kesterite Cu₂ZnSnSe₄ [I-4], point defect V_Cu (q = 0), copper chemical potential at its upper limit by DFT-r2SCAN -> ΔE_f 0.2 eV
AgHg₂GaTe₄ [I-42m], point defect V_Hg (q = 0), mercury chemical potential at its upper limit by r²SCAN+rVV10 -> ΔE_f 1.0 eV
Cd₃Te₂Se [Cmc2₁], point defect V_Cd (q = 0), cadmium chemical potential at its upper limit by r²SCAN+rVV10 -> ΔE_f 2.9 eV
In₃GaSnSb₂Te [Cm], point defect V_Te (q = 0), tellurium chemical potential at its upper limit by r²SCAN+rVV10 -> ΔE_f 2.6 eV
KBe₄P₃ [P4/mmm], point defect V_Be (q = 0), beryllium chemical potential at its upper limit by DFT-r2SCAN -> ΔE_f 1.8 eV
TiVSiC [P-6m2], neutral Si vacancy, Si-rich by DFT-r2SCAN -> ΔE_f 1.4 eV
BiIrS [P2₁3], point defect V_Ir (q = 0), iridium chemical potential at its upper limit by DFT-r2SCAN -> ΔE_f 2.2 eV
NaTa3N5 [Cmcm], neutral N vacancy, N-rich by DFT-r2SCAN -> ΔE_f 2.6 eV
Sc5Zr4N10 [C2/m], neutral N vacancy, N-rich by DFT-r2SCAN -> ΔE_f 2.9 eV
Sc₃Co₂Ge₃ [Cmcm], point defect V_Sc (q = 0), scandium chemical potential at its upper limit by DFT-r2SCAN -> ΔE_f 3.2 eV
AlZr₆N₄ [Cmcm], point defect V_N (q = 0), nitrogen chemical potential at its upper limit by DFT-r2SCAN -> ΔE_f 3.5 eV
BaZnO₂ [Cmcm], point defect V_Zn (q = 0), zinc chemical potential at its upper limit by r²SCAN+rVV10 -> ΔE_f 5.0 eV
Ba₈Mn₈O₂₁ [Pm], point defect V_Mn (q = 0), manganese chemical potential at its upper limit by r²SCAN+U -> ΔE_f 5.2 eV
AgHgS [C2/m], point defect V_S (q = 0), sulfur chemical potential at its upper limit by r²SCAN+rVV10 -> ΔE_f 1.5 eV
SrPdCu [Imma], neutral Cu vacancy, Cu-rich by DFT-r2SCAN -> ΔE_f 0.9 eV
HgGeTe [P3m1], neutral Hg vacancy, Hg-rich by r²SCAN+rVV10 -> ΔE_f 0.3 eV